Calculated properties

Q: What does PET-OMAD-S (machine-learned potential) give for Cs2SnI6 (Fm-3m) (+2% uniaxial strain along [001], other dimensions held) (remark: without LO-TO splitting)?
A: The top optical phonon is 159 cm-1.

Q: What does revTPSS give for O2V(R)?
A: The density of states within about 0.2 eV of the Fermi level is 0.445 states/eV per atom, the spin polarisation near the Fermi level is 99.17 % and the largest spin moment on one atom is 1.037 μB.